Calculated properties

## rhombohedral Bi1 In1 O2 (space group R-3m)
HSE06 with spin-orbit coupling results
computed E_gap: 0.00 eV

## hexagonal Cu2 Sn1 Zr1 (space group P63/mmc)
DFT-r2SCAN results
mean atomic volume: 16.8 Å³ per atom

## orthorhombic ordered WTe0.5S1.5 (space group Imm2)
r²SCAN+rVV10 results
mean atomic volume: 20.6 Å³ per atom

## Ti8Al4CN3 (space group P-3m1), (01-11) surface
DFT-r2SCAN results
E_surf: 2.04 J m⁻²

## hexagonal Pr1 Pt5 (space group P6/mmm), (11-22)-oriented surface
DFT-r2SCAN results
E_surf: 1.89 J m⁻²

## monoclinic Cd31 Fe1 O16 Te16 (space group C2)
DFT-r2SCAN results
remark: the magnetic order is undecided
magnetic moment: 0.06 Bohr magnetons per atom

## stannite Cu2HgGeTe4 (space group I-42m)
r²SCAN+rVV10 results
G-modulus: 22 GPa
Young modulus: 59 GPa

## orthorhombic Al1 Hf1 Mo1 (space group Cmcm)
DFT-r2SCAN results
magnetic moment: 0.00 Bohr magnetons per atom